Computed values

Calculations on a free-standing 2D crystal of NbOI2 (niobium oxide diiodide) in C2, No. 5 (3-layer-thick film) with r2SCAN+D3(BJ) yield a mean nearest-neighbour (NN) spacing of 2.332 Å, a z_max − z_min of the atomic positions of 19.47 Å and a mean interlayer distance of 7.439 Å.

In the lab, V (bcc, Im-3m) shows a work function of 4.3 eV (photoelectric emission). With DFT (PBEsol), we obtain for body-centered cubic vanadium(311) (film 6.8 angstroms in thickness) a WF of 3.87 eV.

With DFT-LDA, we obtain for PdCo2Si6(10-11) in P-3m1, No. 164 (film 9.3 angstroms in thickness) a surface energy γ of 1.43 J m-2.

Measurements on LiI (Fm-3m) find an ionisation energy of 7.3 eV (photoemission threshold). With PBE+D2, we obtain for the (10-10) facet of LiI (lithium iodide) in P63mc, No. 186 (film 7.9 angstroms in thickness) a VBM depth below vacuum of 6.59 eV.

Calculations on Sb substituting for Sn in Sn2GeSe6 in P-3m1 (1 in 8) with rev-vdW-DF2 yield a substitution energy E_sub of 0.58 eV.

With optB88-vdW, we obtain for ordered Zr0.5Ti0.5Si2 in P21/m, No. 11 (remark: doubtful: it includes the strain energy of another functional's geometry) a formation energy per atom of -0.52 eV per atom.

With PET-OMat-S (machine-learned potential), we obtain for AlGaS3 in R3c, No. 161 a volume per atom of 18.1 Å3/atom.

Calculations on Pt substituting for Ag in AgCuIn4 in I422 (1 in 4) with DFT-LDA yield an electronic DOS in a window of about ±0.4 eV centered on the Fermi energy of 0.397 states/eV per atom.

Calculations on AlIn2B3N6 in Cm with MACE-MPA-0 (machine-learned potential) yield a shear modulus (VRH average) of 45.19 GPa, an E_VRH of 122.2 GPa, a highest Gamma-point phonon wavenumber of the calculated cell of 1026 cm^-1 and a ΔE_mix vs. Cm AlBN2 and Cm InBN2 of 2.261 meV per atom.

With HSE06@PBE, we obtain for ordered Mg0.5Hg0.5Se in R3m, No. 160 a calculated electronic band gap of 0.99 eV.

With MS2, we obtain for a slab cut parallel to the (111) plane of Au (gold) (~7 Å thick) a WF of 5.22 eV.

With r2SCAN meta-GGA, we obtain for Si2GeC in P-4m2 an electronic DOS in a window of about ±0.4 eV centered on the Fermi energy of 0.118 states/eV per atom.

Calculations on Sn3PbGe4Si4 in Cm, No. 8 with r2SCAN meta-GGA yield a formation energy per atom of 0.13 eV per atom.

With DFT (PBEsol), we obtain for Hg on the Ga site in a sheet of GaSe (gallium selenide) (doped with 5.56% mercury, biaxially strained in-plane by -1%) (remark: doubtful) a WF of 5.80 eV.

With PBE+D3(BJ), we obtain for a free-standing 2D crystal of ordered InSe0.5S0.5 in R3m, No. 160 (2-layer-thick film) (remark: doubtful) a VBM depth below vacuum of 6.05 eV.

Calculations on O on the N site in LiCa3MgB3N6 in R-3m, No. 166 (1 out of 12) with DFT-LDA (remark: doubtful: it includes the strain energy of another functional's geometry) yield a substitution energy E_sub of -1.55 eV.

Calculations on Cd2HgS2Te(11-20) in P3m1, No. 156 (film 8.6 angstroms in thickness) with DFT-LDA yield a calculated electronic band gap of 1.06 eV.

With DFT (PBEsol), we obtain for frohbergite (iron ditelluride) an electronic DOS in a window of about ±0.4 eV centered on the Fermi energy of 0.337 states/eV per atom.

With DFT (PBEsol), we obtain for ilmenite-type ZnSnO3 in R-3 a volume per atom of 11.5 Å3/atom.

In the lab, SnO2 (rutile, P42/mnm) shows an electron affinity of 4.5 eV (approximate, from conduction band minimum versus vacuum). With DFT (PBE), we obtain for the (0001) surface of SnO2 in P3221 (8.3 Å film) a CBM depth below vacuum of 5.51 eV.

With DFT (PBEsol), we obtain for WGeSi in I4mm, No. 107 a volume per atom of 14.2 Å3/atom.

Calculations on Al substituting for Si (next to 1 Ge and 3 Si) in GeSi3 in P3m1 (1 in 27) with r2SCAN meta-GGA yield an a of 3.878 Å, a lattice parameter c of 6.406 Å, an average bond length at the dopant site (4 nearest neighbors) of 2.437 Å and a volume change per atom of 0.654 %.

Calculations on AuIn(110) in P4/mmm, No. 123 (film 15.6 angstroms in thickness) with WC (remark: doubtful) yield an electronic DOS in a window of about ±0.2 eV centered on the Fermi energy of 0.314 states/eV per atom.

Calculations on Cd4Zn4Se3Te5 in Pm with GLLB-SC yield a me* of 0.09 m0.